Computed values

lone Fe adatom at a step of W(110) whose edge runs along a close-packed row / transition-state theory on PBEsol with r²SCAN+rVV10's prefactor (remark: the same calculation in r2SCAN+rVV10 missed its lab check on barriers; the prefactor is assumed, and may be tenfold off) / Γex per path for step descent at 25 °C 6.9e-11 s⁻¹ / Γex per path for step descent at 100 °C 2.1e-06 s⁻¹ / Γex per path for step descent at 250 °C 0.28 s⁻¹ / Γex per path for step descent at 400 °C 190 s⁻¹
(101)-oriented α-cristobalite SiO2 with a single-silanol surface concentration of 4.9 × 10¹⁴ cm⁻², surface O atom (bonded to H and Si, and to B of the adsorbate; donating an H bond to O; 0.1 Å below the adsorbate-free surface's top heavy atom) beside intact adsorbed BI3, coverage 0.61 per nm² / r²SCAN+rVV10 / r(O-H) 1.00 Å / r(O-Si) 1.72 Å / d(O–B_ads) 1.52 Å / H···O distance as donor D in D–H···O 1.78 Å
amorphous In-Ga-Zn oxide (In:Ga:Zn = 3:2:1), O atom (bonded to 1 In and 2 Ga; 3.37 Å from the defect) at interstitial H (charge +1; as a hydroxyl; nearest metals Ga at 2.4 Å, In at 2.6 Å, Ga at 2.7 Å, Ga at 2.7 Å and In at 3.2 Å) / DFT (r2SCAN) (remark: not checked against measurements; a learned potential made the glass; without the cell's charged background, about 0.2 eV higher per unit of positive charge; with the core hole its sign may differ) / initial-state oxygen 1s core-electron binding energy minus its mean value in the film without defects 0.12 eV / initial-state O 1s core-level shift (CLS) from the same atom's binding energy in the pristine structure 0.05 eV
zincblende BN, Mg_B defect, charge +1, spin 1, about C3v symmetry / r²SCAN on HSE06 geometries (remark: such values missed their lab check; probably depends on the cell's size; not corrected for spin contamination) / ZFS parameter D (spin-spin only) 1300 MHz / magnitude of the zero-field splitting parameter E (spin-spin contribution only) 0.00 MHz
Zn on Hf's site near the interface of amorphous HfO2 on amorphous In3GaZn2O8, 5.4 Å into the amorphous HfO2 from interface 1, at a site bonded to 6 O, Fermi level at the VBM of amorphous In3GaZn2O8, against hcp Zn and hcp Hf / HISS (remark: one site in one model; a hybrid's energy for a metal is a doubtful reference; not checked against measurements) / defect formation energy E_f for q = 0 9.37 eV / defect formation energy E_f for q = -1 11.60 eV / defect formation energy E_f for q = -2 12.83 eV
α-CaF2, La_i defect, in the lowest form on its migration path / DFT (r2SCAN) (remark: not checked against measurements) / defect relaxation volume in charge state +3 at EF = E_VBM 40.7 Å3 / relaxation volume (charge state +3, electron reservoir at the CBM) 73.0 Å3
interstitial H in amorphous In-Si oxide (In:Si = 14:1), 152-atom sample no. 1, Fermi level at the conduction band minimum, against ½H2 / DD-PBE0 (remark: a learned potential made the glass; not checked against measurements) / formation energy E^f[X^q] of the lowest-energy site, q = +1 -1.14 eV / defect formation energy at the lowest-energy site (q = -1, only the hydride counted for q = -1) 0.66 eV / formation energy at the energetically preferred site for a hydroxyl beside a pair of trapped electrons, net charge -1 0.94 eV
wurtzite AlN (P63mc), Sc on Al's site next to a vacancy of Al, charge -1, spin 1, about Cs symmetry, nucleus: N with 2 Al at 1.79 Å and 1 Sc at 1.96 Å, 3.29 Å from the atom with the most spin / hybrid DFT (HSE06) / net p-electron spin within the atom's projector augmented-wave sphere 0.087 electrons
hydroxylated monoclinic ZrO2 (-111) facet with 4.5 μ-OH groups per nm², C atom (in C4H12HfN2; bonded to 3 H and N; one of 4 alike) of the adsorbed product of the step O-H* + O-Hf(NMe2)3* → (O)2Hf(NMe2)2* + HNMe2 (earlier: Hf(NMe2)4 binds at O-H and loses NMe2 as HNMe2), coverage 0.75 per nm² / HSE06 ΔSCF on r²SCAN+rVV10 geometries (remark: not checked against measurements; the product may have lower forms) / C 1s CLS referenced to C bonded to 3 H and N in free Hf(NMe2)4, average of 8 like atoms -0.87 eV
interstitial Ag solute atom in hydrogenated amorphous silicon carbonitride SiCN:H (39% H), charge +1, mean over cells' lowest sites / DFT (r2SCAN) (remark: this method missed its lab check; the glass is a bond-switching model) / minimum interatomic distance to Ag 2.25 Å
ferroelectric SrBi2Ta2O9, Zn_Bi defect / r²SCAN with HSE06 band edges (remark: a further charge may be stable; this method missed its lab check) / minimum stable charge q_min -1 e
(Zn, Sn)-codoped w-AlN with Zn on 8.33% and Sn on 8.33% of cation sites, stress-free, one quasi-random Al40Zn4Sn4N48 cell, uniform polarization reversal through the layered hexagonal structure / r²SCAN+rVV10 / average anion displacement during polarization switching, measured against the cations 1.196 Å / path-averaged dynamical charge of the anion -2.97 e